First-principles data

zinc-blende ZnTe, H interstitial defect (H_i)
functional: r2SCAN
(1-/1+) transition level above the valence band: 0.82 eV

tetragonal In5RhTb in P4/mmm, No. 123, (112) facet, top layer 2 In, then TbRhIn
functional: r2SCAN
direction-averaged surface stress (tensile positive): 1.9 N/m